First-principles data

crystal & space group & method & remark & highest zone-center phonon [cm-1] \\
\hline
defect chalcopyrite mercury thiogallate & #82 & r²SCAN & without LO-TO splitting & 363 \\
orthorhombic CsPrCdTe$_{3}$ & #63 & r2SCAN+rVV10 & without LO-TO splitting & 163 \\
CoAl3O6 & R3 & r2SCAN+U & without LO-TO splitting & 750 \\
Sr2ScWO6 & R-3 & r2SCAN+U & without LO-TO splitting & 825 \\
orthorhombic CaGaO(BO$_{3}$) & #37 & r²SCAN & without LO-TO splitting & 1364 \\
Ba2DyBiO6 & Fm-3m & r²SCAN & has imaginary modes; without LO-TO splitting & 723 \\
Hg-1223 (Hg-1223) & - & r²SCAN & without LO-TO splitting & 638 \\
rhombohedral zinc chloroborate boracite & - & r²SCAN & without LO-TO splitting & 1389 \\
orthorhombic PtOF$_{2}$ & #29 & r2SCAN+rVV10 & without LO-TO splitting & 715 \\
orthorhombic NaSn$_{2}$Cl$_{5}$ & #58 & r2SCAN+rVV10 & without LO-TO splitting & 266 \\
orthorhombic MgNiPt$_{2}$O$_{6}$ & #65 & r2SCAN+U & without LO-TO splitting & 745 \\
tetragonal CrZrSbO$_{6}$ & #102 & r2SCAN+U & without LO-TO splitting & 793 \\
monoclinic CaHfSiO$_{5}$ & #15 & r²SCAN & has imaginary modes; without LO-TO splitting & 982 \\
trigonal ordered Ba$_{1.5}$Ca$_{0.5}$SnO$_{3}$ & #164 & r²SCAN & has imaginary modes; without LO-TO splitting & 682 \\
cubic CeCr$_{2}$Al$_{20}$ & #227 & r²SCAN & without LO-TO splitting & 421 \\
tetragonal HoTiSi & #129 & r²SCAN & without LO-TO splitting & 320 \\